Te2Se in C2, temperature: 300 by r2SCAN+rVV10 -> lattice thermal conductivity in its best direction at 300 K by the Boltzmann equation in r2SCAN 2.84 W/(m K), mean lattice thermal conductivity with one isotope of each element at 300 K by the Boltzmann equation in r2SCAN 1.78 W/(m K), share of the heat-carrying phonons' scattering that is by four-phonon collisions at 300 K by the Boltzmann equation in r2SCAN 8.2 %, free path beyond which half of the heat is carried at 300 K by the Boltzmann equation in r2SCAN 20.7 nm, lattice thermal conductivity along a at 300 K by the Boltzmann equation in r2SCAN 1.47 W/(m K), lattice thermal conductivity along b at 300 K by the Boltzmann equation in r2SCAN 0.98 W/(m K)
C2Cs2Pd in P-3m1, temperature: 300 by r2SCAN+rVV10 -> lattice thermal conductivity in its best direction at 300 K by the Boltzmann equation in r2SCAN 12.58 W/(m K), mean lattice thermal conductivity with one isotope of each element at 300 K by the Boltzmann equation in r2SCAN 5.14 W/(m K), share of the heat-carrying phonons' scattering that is by four-phonon collisions at 300 K by the Boltzmann equation in r2SCAN 19.5 %, free path beyond which half of the heat is carried at 300 K by the Boltzmann equation in r2SCAN 14.7 nm, lattice thermal conductivity along a at 300 K by the Boltzmann equation in r2SCAN 1.24 W/(m K), lattice thermal conductivity along b at 300 K by the Boltzmann equation in r2SCAN 1.24 W/(m K)
Cd2NaS4Y in P-3m1, temperature: 300 by r2SCAN -> lattice thermal conductivity in its best direction at 300 K by the Boltzmann equation in r2SCAN 4.48 W/(m K), mean lattice thermal conductivity with one isotope of each element at 300 K by the Boltzmann equation in r2SCAN 3.68 W/(m K), share of the heat-carrying phonons' scattering that is by four-phonon collisions at 300 K by the Boltzmann equation in r2SCAN 9.9 %, free path beyond which half of the heat is carried at 300 K by the Boltzmann equation in r2SCAN 22.0 nm, lattice thermal conductivity along a at 300 K by the Boltzmann equation in r2SCAN 4.48 W/(m K), lattice thermal conductivity along b at 300 K by the Boltzmann equation in r2SCAN 4.48 W/(m K)
As3S4Si3W2 in P-6, temperature: 300 by r2SCAN+rVV10 -> lattice thermal conductivity in its best direction at 300 K by the Boltzmann equation in r2SCAN 92.83 W/(m K), mean lattice thermal conductivity with one isotope of each element at 300 K by the Boltzmann equation in r2SCAN 66.27 W/(m K), share of the heat-carrying phonons' scattering that is by four-phonon collisions at 300 K by the Boltzmann equation in r2SCAN 7.5 %, free path beyond which half of the heat is carried at 300 K by the Boltzmann equation in r2SCAN 225.5 nm, lattice thermal conductivity along a at 300 K by the Boltzmann equation in r2SCAN 92.83 W/(m K), lattice thermal conductivity along b at 300 K by the Boltzmann equation in r2SCAN 92.83 W/(m K)
InS in Pnnm, temperature: 300 by r2SCAN -> lattice thermal conductivity in its best direction at 300 K by the Boltzmann equation in r2SCAN 8.74 W/(m K), mean lattice thermal conductivity with one isotope of each element at 300 K by the Boltzmann equation in r2SCAN 6.09 W/(m K), share of the heat-carrying phonons' scattering that is by four-phonon collisions at 300 K by the Boltzmann equation in r2SCAN 6.9 %, free path beyond which half of the heat is carried at 300 K by the Boltzmann equation in r2SCAN 90.6 nm, lattice thermal conductivity along a at 300 K by the Boltzmann equation in r2SCAN 3.11 W/(m K), lattice thermal conductivity along b at 300 K by the Boltzmann equation in r2SCAN 6.39 W/(m K)
As2Br3Zn4 in Pa-3, temperature: 300 by r2SCAN -> lattice thermal conductivity in its best direction at 300 K by the Boltzmann equation in r2SCAN 0.95 W/(m K), mean lattice thermal conductivity with one isotope of each element at 300 K by the Boltzmann equation in r2SCAN 0.96 W/(m K), share of the heat-carrying phonons' scattering that is by four-phonon collisions at 300 K by the Boltzmann equation in r2SCAN 8.9 %, free path beyond which half of the heat is carried at 300 K by the Boltzmann equation in r2SCAN 40.6 nm, lattice thermal conductivity along a at 300 K by the Boltzmann equation in r2SCAN 0.95 W/(m K), lattice thermal conductivity along b at 300 K by the Boltzmann equation in r2SCAN 0.95 W/(m K)
Mg3Se2Te in Cc by r2SCAN+rVV10 -> lattice thermal conductivity in its best direction at 300 K by the Boltzmann equation in r2SCAN 10.28 W/(m K)
Ga3LiP4Sn in R3m by r2SCAN+rVV10 -> lattice thermal conductivity in its best direction at 300 K by the Boltzmann equation in r2SCAN 21.89 W/(m K)
Br2Zr in P63/mmc, temperature: 300 by r2SCAN+D4 -> lattice thermal conductivity in its best direction at 300 K by the Boltzmann equation in r2SCAN 21.28 W/(m K), mean lattice thermal conductivity with one isotope of each element at 300 K by the Boltzmann equation in r2SCAN 14.84 W/(m K), share of the heat-carrying phonons' scattering that is by four-phonon collisions at 300 K by the Boltzmann equation in r2SCAN 4.4 %, free path beyond which half of the heat is carried at 300 K by the Boltzmann equation in r2SCAN 71.0 nm, lattice thermal conductivity along a at 300 K by the Boltzmann equation in r2SCAN 21.28 W/(m K), lattice thermal conductivity along b at 300 K by the Boltzmann equation in r2SCAN 21.28 W/(m K)
Ba10Ru6O31 in P31m, temperature: 300 by r2SCAN (remark: without scattering by spins) -> lattice thermal conductivity in its best direction at 300 K by the Boltzmann equation in r2SCAN 1.03 W/(m K), mean lattice thermal conductivity with one isotope of each element at 300 K by the Boltzmann equation in r2SCAN 1.03 W/(m K), lattice thermal conductivity along a at 300 K by the Boltzmann equation in r2SCAN 1.03 W/(m K), lattice thermal conductivity along b at 300 K by the Boltzmann equation in r2SCAN 1.03 W/(m K), lattice thermal conductivity along c at 300 K by the Boltzmann equation in r2SCAN 1.03 W/(m K)
zircon-type AsO4Y, temperature: 300 by r2SCAN -> lattice thermal conductivity in its best direction at 300 K by the Boltzmann equation in r2SCAN 17.91 W/(m K), mean lattice thermal conductivity with one isotope of each element at 300 K by the Boltzmann equation in r2SCAN 13.40 W/(m K), share of the heat-carrying phonons' scattering that is by four-phonon collisions at 300 K by the Boltzmann equation in r2SCAN 5.7 %, free path beyond which half of the heat is carried at 300 K by the Boltzmann equation in r2SCAN 36.9 nm, lattice thermal conductivity along a at 300 K by the Boltzmann equation in r2SCAN 11.12 W/(m K), lattice thermal conductivity along b at 300 K by the Boltzmann equation in r2SCAN 11.12 W/(m K)
AsCsK in R-3m, temperature: 300 by r2SCAN+rVV10 -> lattice thermal conductivity in its best direction at 300 K by the Boltzmann equation in r2SCAN 0.59 W/(m K), mean lattice thermal conductivity with one isotope of each element at 300 K by the Boltzmann equation in r2SCAN 0.58 W/(m K), share of the heat-carrying phonons' scattering that is by four-phonon collisions at 300 K by the Boltzmann equation in r2SCAN 13.0 %, free path beyond which half of the heat is carried at 300 K by the Boltzmann equation in r2SCAN 3.6 nm, lattice thermal conductivity along a at 300 K by the Boltzmann equation in r2SCAN 0.59 W/(m K), lattice thermal conductivity along b at 300 K by the Boltzmann equation in r2SCAN 0.59 W/(m K)
ordered TlSe0.5S0.5 in P4/mbm, temperature: 300 by r2SCAN+rVV10 -> lattice thermal conductivity in its best direction at 300 K by the Boltzmann equation in r2SCAN 1.01 W/(m K), mean lattice thermal conductivity with one isotope of each element at 300 K by the Boltzmann equation in r2SCAN 0.56 W/(m K), share of the heat-carrying phonons' scattering that is by four-phonon collisions at 300 K by the Boltzmann equation in r2SCAN 35.4 %, free path beyond which half of the heat is carried at 300 K by the Boltzmann equation in r2SCAN 3.0 nm, lattice thermal conductivity along a at 300 K by the Boltzmann equation in r2SCAN 0.34 W/(m K), lattice thermal conductivity along b at 300 K by the Boltzmann equation in r2SCAN 0.34 W/(m K)
BiInNaSb3 in Pnma, temperature: 300 by r2SCAN -> lattice thermal conductivity in its best direction at 300 K by the Boltzmann equation in r2SCAN 1.31 W/(m K), mean lattice thermal conductivity with one isotope of each element at 300 K by the Boltzmann equation in r2SCAN 0.66 W/(m K), share of the heat-carrying phonons' scattering that is by four-phonon collisions at 300 K by the Boltzmann equation in r2SCAN 22.1 %, free path beyond which half of the heat is carried at 300 K by the Boltzmann equation in r2SCAN 11.4 nm, lattice thermal conductivity along a at 300 K by the Boltzmann equation in r2SCAN 0.32 W/(m K), lattice thermal conductivity along b at 300 K by the Boltzmann equation in r2SCAN 1.31 W/(m K)
CuAuGa2Te4 in I-4, temperature: 300 by r2SCAN -> lattice thermal conductivity in its best direction at 300 K by the Boltzmann equation in r2SCAN 1.63 W/(m K), mean lattice thermal conductivity with one isotope of each element at 300 K by the Boltzmann equation in r2SCAN 1.56 W/(m K), share of the heat-carrying phonons' scattering that is by four-phonon collisions at 300 K by the Boltzmann equation in r2SCAN 25.5 %, free path beyond which half of the heat is carried at 300 K by the Boltzmann equation in r2SCAN 41.6 nm, lattice thermal conductivity along a at 300 K by the Boltzmann equation in r2SCAN 1.63 W/(m K), lattice thermal conductivity along b at 300 K by the Boltzmann equation in r2SCAN 1.63 W/(m K)
GeI2La2 in R-3m, temperature: 300 by r2SCAN+D4 -> lattice thermal conductivity in its best direction at 300 K by the Boltzmann equation in r2SCAN 4.66 W/(m K), mean lattice thermal conductivity with one isotope of each element at 300 K by the Boltzmann equation in r2SCAN 3.33 W/(m K), share of the heat-carrying phonons' scattering that is by four-phonon collisions at 300 K by the Boltzmann equation in r2SCAN 10.0 %, free path beyond which half of the heat is carried at 300 K by the Boltzmann equation in r2SCAN 39.3 nm, lattice thermal conductivity along a at 300 K by the Boltzmann equation in r2SCAN 4.66 W/(m K), lattice thermal conductivity along b at 300 K by the Boltzmann equation in r2SCAN 4.66 W/(m K)